formula; system; functional; remark; result
t-phase HfO2 (P42/nmc) with 6.25% Nd (cation-site basis) and 1.56% compensating O vacancies (O-site basis); -2% biaxial strain relative to the polar phase's (001) plane, lowest-energy orientation for this phase, one Hf30Nd2O63 SQS cell; HSE06 on r2SCAN+rVV10 geometries; "not checked against measurements; the tetragonal cell is distorted, and is tetragonal only on average; 4f levels left out"; calculated band gap (counting any defect levels) 5.9 eV
monoclinic (P21/c) HfO2 with Sn on 12.5% of the cation sites; stress-free, one quasi-random Hf28Sn4O64 cell; LDA; not checked against measurements; calculated band gap (counting any defect levels) 3.6 eV
HfO2 + 12.5 at.% Nd (cation basis), orthorhombic Pbca, antipolar, with 3.12% of O sites empty to balance the dopant charge; cell and ions relaxed to zero stress, single Hf28Nd4O62 SQS cell; HSE06 on r2SCAN+rVV10 geometries; "not checked against measurements; 4f levels left out"; calculated band gap (counting any defect levels) 5.6 eV
rock salt-type GaN:Lu (4.17% of cations); cell and ions relaxed to zero stress, single Ga46Lu2N48 SQS cell; r2SCAN; the same calculation in HSE06 missed its lab check; calculated band gap (counting any defect levels) 1.0 eV
polar orthorhombic (Pca21) HfO2 with In on 3.12% of the cation sites and Ta on 3.12% of the cation sites; stress-free boundary conditions, one quasirandom Hf30InTaO64 simulation cell, whole-cell polarization switching that swaps polar and spacer layers; HSE06 on r2SCAN+rVV10 geometries; -; calculated band gap (at the transition state) 5.8 eV
(Er, Ta) co-doped rutile TiO2 with 1 Er and 1 Ta on Ti sites in 8 formula units; lowest-energy configuration found, relaxed to zero stress, space group Cm; LDA; "not checked against measurements; 4f levels left out"; calculated band gap 2.0 eV
TiO2 in the anatase structure with Ti-site substitution of 3 Hf per 8 f.u.; single SQS, zero stress, space group P2; HSE06 on r2SCAN+rVV10 geometries; not checked against measurements; calculated band gap 3.8 eV
lanthanum and aluminum co-doped monoclinic ZrO2 (P21/c) on 3.12% and 3.12% of cation sites respectively, with 1.56% of O sites vacant for charge compensation; cell and ions relaxed to zero stress, single Zr30LaAlO63 SQS cell; HSE06 on r2SCAN+rVV10 geometries; not checked against measurements; calculated band gap (counting any defect levels) 4.8 eV
ZrO2 with the monoclinic P21/c structure and 6.25% cationic substitution by Ge; -1% biaxial strain relative to the polar phase's (001) plane, lowest-energy orientation for this phase, one Zr30Ge2O64 SQS cell; HSE06 on r2SCAN+rVV10 geometries; not checked against measurements; calculated band gap (counting any defect levels) 5.0 eV
wurtzite GaN with Lu on 8.33% of the cation sites; (0001) film at +3% biaxial strain, one quasi-random Ga44Lu4N48 cell; LDA; the same calculation in HSE06 missed its lab check; calculated band gap (counting any defect levels) 1.7 eV
wurtzite GaN with Y on 33.3% of the cation sites; (0001) film at -3% biaxial strain, one quasi-random Ga32Y16N48 cell; HSE06 on r2SCAN+rVV10 geometries; this method missed its lab check; calculated band gap (counting any defect levels) 3.1 eV
HfO2 with the monoclinic P21/c crystal structure; -3% biaxial strain relative to the polar phase's (111) plane, lowest-energy orientation for this phase; HSE06 on r2SCAN+rVV10 geometries; "not checked against measurements; the monoclinic phase is strongly distorted"; calculated band gap 6.2 eV